First-principles data

When Ga adatom on free-standing 1H-MoSe₂ monolayer with a MoSe_3 vacancy cut from the upper face, one Mo removed with three of its Se neighbours is calculated with RPBE on r2SCAN+rVV10 geometries (remark: not checked against measurements; leaving the opening costs more), the penetration barrier through the sheet from the most stable site is 0.70 eV.
We ran RPBE on r2SCAN+rVV10 geometries on Zr single atom + V_Se(top) + V_Se(bottom), nearest pair, in free-standing 1T-PtSe₂ monolayer (remark: not checked against measurements; may not be converged; assumes that the spin changes freely; leaving the opening costs more; at its deepest site the atom has taken the place of one Pt, which it pushed off; a lower state that displaces an atom of the sheet isn't counted) and found that its penetration barrier through the sheet from the most stable site is 1.39 eV.
When a single Hf atom adsorbed on a free-standing 1H-MoS₂ monolayer containing one substitutional Re at one Mo site is calculated with RPBE on r2SCAN+rVV10 geometries (remark: not checked against measurements; a lower state that displaces an atom of the sheet isn't counted), the penetration barrier through the sheet from the most stable site is 2.51 eV.
When Re single atom + V_S(top) + V_S(bottom), nearest pair, in free-standing 1T-TiS₂ monolayer is calculated with RPBE on r2SCAN+rVV10 geometries (remark: not checked against measurements; the empty opening is metastable; assumes that the spin changes freely; a lower state that displaces an atom of the sheet isn't counted), the penetration barrier through the sheet from the most stable site is 1.47 eV.
We ran r2SCAN+rVV10 on one Hf atom on free-standing monolayer 1T-TiS2 with two S vacancies, one in each face and as close as they can be (remark: not checked against measurements; the empty opening is metastable; at its deepest site the atom has taken the place of one Ti, which it pushed off; a lower state that displaces an atom of the sheet isn't counted) and found that its penetration barrier through the sheet from the most stable site is 1.45 eV.
When one W atom on free-standing monolayer 1H-MoS2 with two neighbouring empty S columns is calculated with RPBE on r2SCAN+rVV10 geometries (remark: not checked against measurements; leaving the opening costs more; at its deepest site the atom has taken the place of one Mo, which it pushed off), the penetration barrier through the sheet from the most stable site is 2.21 eV.
We ran r2SCAN+rVV10 on a single Pt atom adsorbed on a free-standing 1H-MoS₂ monolayer containing one substitutional Re at one Mo site (remark: not checked against measurements; the top is a crossing of two electronic states; a lower state that displaces an atom of the sheet isn't counted) and found that its penetration barrier through the sheet from the most stable site is 3.69 eV.
We ran HSE06+rVV10 on r2SCAN+rVV10 geometries on single Ta atom on suspended pristine single-layer 1H-WSe₂, 6% biaxial tension applied (remark: not checked against measurements) and found that its penetration barrier through the sheet from the most stable site is 5.47 eV.
When Zr single atom + V_S(top) + V_S(bottom), nearest pair, in free-standing 1T-TiS₂ monolayer is calculated with RPBE on r2SCAN+rVV10 geometries (remark: not checked against measurements; the empty opening is metastable; at its deepest site the atom has taken the place of one Ti, which it pushed off; a lower state that displaces an atom of the sheet isn't counted), the penetration barrier through the sheet from the most stable site is 1.68 eV.
When one Cr atom adsorbed on 4% biaxially tensile-strained free-standing pristine graphene is calculated with r2SCAN+rVV10 (remark: not checked against measurements; assumes that the spin changes freely), the penetration barrier through the sheet from the most stable site is 6.19 eV.
We ran RPBE on r2SCAN+rVV10 geometries on Sc single atom + V_Se(top) + V_Se(bottom), nearest pair, in free-standing 1T-PtSe₂ monolayer (remark: not checked against measurements; may not be converged; leaving the opening costs more; a lower state that displaces an atom of the sheet isn't counted) and found that its penetration barrier through the sheet from the most stable site is 0.55 eV.
When single Mn atom on freestanding 1T-SnS₂ monolayer with one S vacancy in the top S layer is calculated with rev-vdW-DF2 on r2SCAN+rVV10 geometries (remark: not checked against measurements; may not be converged; assumes that the spin changes freely; a lower state that displaces an atom of the sheet isn't counted), the penetration barrier through the sheet from the most stable site is 1.71 eV.
When one Ti atom on free-standing pristine monolayer 1H-MoS2, at 4% biaxial tension is calculated with HSE06+rVV10 on r2SCAN+rVV10 geometries (remark: not checked against measurements; may not be converged; assumes that the spin changes freely), the penetration barrier through the sheet from the most stable site is 1.27 eV.